At the DFT-HSE06 level, the (11-20) facet of ScCuS2 (P3m1) (7.5 Å film) shows an electron affinity χ of 3.21 eV.
At the BLYP level, the (100) facet of HfTiN (Pmn21) (6.3 Å film) shows a density of states within about 0.2 eV of the Fermi energy of 0.973 states/eV per atom.
At the rev-vdW-DF2 level, a free-standing 2D crystal of In2AsBi (P4mm) (1 layer) shows a cleavage energy of 0.67 J/m².
According to PBE0, SiGe7 (P-43m) has a calculated VBM–CBM gap of 1.31 eV.
At the DFT (LDA) level, N-site C in δ-HfN (1 in 27) shows a density of states within about 0.4 eV of the Fermi energy of 0.260 states/eV per atom.
According to DFT-HSE06, Si3GeSn2 (Imm2) has a calculated largest spacing between adjacent energy levels near the Fermi level of 0.786 eV and a calculated highest occupied to lowest unoccupied eigenvalue gap of 0.786 eV.
Experimentally, undoped BC2N (phase not stated) has a band gap of 2.0 eV. At the PBE0 level, the neutral N self-interstitial in BC2N (P2221) (under -0.8% of biaxial strain in the (010) plane, 64-atom cell) shows a calculated largest spacing between adjacent energy levels near the Fermi level of 3.412 eV, a calculated highest occupied to lowest unoccupied eigenvalue gap of 3.412 eV, a total spin magnetic moment of the cell of 1 μB and a largest single-site spin moment (m_max) of 0.265 μB.
At the DFT-PBEsol level, CsKAgBiI5Br (Imm2) shows a m_h* (harmonic average over directions) of 0.307 m₀.
According to DFT-PBEsol, the (100) surface of TaMnSi4 (C2/m) (3.9 Å film) (remark: doubtful: it includes the strain energy of another functional's geometry) has a γ_surf of 2.06 J/m².
At the r2SCAN+SOC level, the (110) facet of ScTaRu2 (Fm-3m) (4.4 Å film) shows a work function φ of 4.13 eV.
According to PET-MAD-S 1.6 (machine-learned potential), the (100) facet of TaNbN (P4/nmm) (6.2 Å film) has a γ_surf of 2.87 J/m².
At the DFT-PBEsol level, TiPdSi2 (P21/m) shows a volume of 14.7 Å3/atom.
According to PBE+D3(BJ), the (001) surface of ZnSnSb2 (P-4m2) (4.7 Å film) (remark: doubtful) has a density of states within about 0.2 eV of the Fermi energy of 0.304 states/eV per atom.
At the DFT-r2SCAN level, the (10-10) surface of wurtzite CdS (P63mc) (10.9 Å film) (remark: doubtful: it includes the strain energy of another functional's geometry) shows a γ_surf of 0.42 J/m².
At the DFT-PBE level, N substituting for C in LiC (Immm) (under -1.5% of biaxial strain in the (100) plane, 1 in 16) (remark: doubtful) shows a total spin magnetic moment of the cell of 0.185 μB and a largest single-site spin moment (m_max) of 0.020 μB.
At the DFT-r2SCAN level, Hf2TaNb2C5 (C2/m) shows a lattice constant a of 10.64 angstrom, a cell length b of 3.202 angstrom, a c-axis length of 7.858 angstrom, a calculated density of 11.17 g/cm³, a nearest-neighbor distance averaged over all atoms of 2.252 angstrom and a β angle of the conventional unit cell of 119.5 degrees.
According to HSE06@PBE, the (010) surface of PtPdSe4 (P21/c) (5.9 Å film) has a calculated min. direct gap of 1.707 eV.
According to DFT-PBEsol, SrPbCuO3 (Imm2) has a lattice constant a of 3.512 angstrom, a cell length b of 3.933 angstrom, a c-axis length of 12.64 angstrom, a calculated density of 7.731 g/cm³, a nearest-neighbor distance averaged over all atoms of 2.130 angstrom and a shortest interatomic distance of 1.920 angstrom.
At the DFT-PBE level, Ti2NbMoSi8 (C222) shows a calculated density of 4.981 g/cm³, a nearest-neighbor distance averaged over all atoms of 2.532 angstrom, a lattice constant a of 8.301 angstrom, a cell length b of 8.614 angstrom, a c-axis length of 4.748 angstrom and a mean nearest-neighbour (NN) distance of molybdenum for a coordination number of 10 of 2.679 angstrom.
According to r2SCAN+SOC, In-site Sn (next to 6 Sb) in InSb (Cmcm) (1 in 12) has a density of states within about 0.4 eV of the Fermi energy of 0.376 states/eV per atom.
When SiO2 (amorphous) is measured, the electron affinity is 0.9 eV (298 K). According to DFT-PBEsol, the (0001) surface of alpha-quartz SiO2 (P3221) (5.5 Å film) has an electron affinity χ of 4.78 eV.
According to PET-MAD-S 1.6 (machine-learned potential), Ta-site Mo in Ta2Nb3N5 (P-6m2) (1 in 8) has a substitutional energy of 1.78 eV.
According to DFT-PBEsol, a neutral Ti-on-Cr antisite in TiCrC2 (R-3m) (28-atom cell) has an average outward relaxation of the first-neighbor shell around the defect of 0.041 angstrom and a displacement d_max of the most displaced host atom of 0.042 angstrom.
According to PBE+U, Ba2ZrTiO6 (P4/mmm) has a volume of 14.3 Å3/atom.